Calculated properties

OOH(ads) on Ir(111) precovered with cyclopentadienyl (Cp) groups at 1.9 per nm², 1.61 nm² cell by rev-vdW-DF2 (remark: an adsorbed state may be short-lived; the layer has a lower arrangement that the search missed) -> shortest bond from adsorbate O to surface Ir 1.99 Å, O-O bond length within the adsorbate 1.47 Å, O-H bond length within the adsorbate 1.00 Å